Crystal	Symmetry	Case	Theory	Remark	Result
(11-20)-oriented CuNi2Ru surface	P-6m2, no. 187	5.1-Å-thick slab	DFT-r2SCAN	-	net magnetic moment 0.65 μB/atom
(10-10)-oriented NiPd2Sc3 surface	P-3m1, no. 164	3.9-Å-thick slab	DFT-HSE06	-	theoretical band gap 0.00 eV
C2Nb4SnZn	P-6m2, no. 187	cadmium incorporated on the zinc sublattice, 1 of 4 replaced	DFT-HSE06	-	substitution energy 0.20 eV
TiNiCuZn	F-43m	-	r²SCAN+rVV10	-	density of states within about 0.4 eV of the Fermi level 0.668 states/eV per atom
BaCoO8Se2	R-3, no. 148	-	optPBE-vdW	-	theoretical gap between filled and empty levels 0.707 eV
S3SnTeZr	P3m1, no. 156	neutral lithium interstitial, pure-element reservoirs, 24-atom supercell	MACE-MPA-0 (machine-learned potential)	doubtful: it includes the strain energy of another functional's geometry	formation energy -1.50 eV
S3Sb2	P21/m, no. 11	atomically thin sheet, 1L	SevenNet-l3i5+D3(BJ) (machine-learned potential)	-	formation energy -0.20 eV/atom
VPd3Cu2	-	(101) film, about 13 Å thick ({301} on the underlying tetragonal axes), with Zn for the outermost Cu	DFT-HSE06	-	work function 4.16 eV
Al2NbTi	P4/mmm, no. 123	neutral niobium monovacancy, 32-atom host supercell	rev-vdW-DF2	-	density of states within about 0.4 eV of the Fermi level 0.658 states/eV per atom
MnAl6	Cmcm	Pd substituting for Mn, 1 in 6	PET-OMat-S (machine-learned potential)	-	substitution energy -0.54 eV
CdZn5Se3Te3	Cm	Au substituting for Zn (site 3 of 5), 1 in 15	DFT (LDA)	doubtful: it includes the strain energy of another functional's geometry	substitution energy 2.06 eV
MgO3V	Cmcm, no. 63	zinc incorporated on the vanadium sublattice, 25% Zn doping	PBEsol+U	-	net spin moment of the cell 1 μB; largest spin moment on one atom 1.009 μB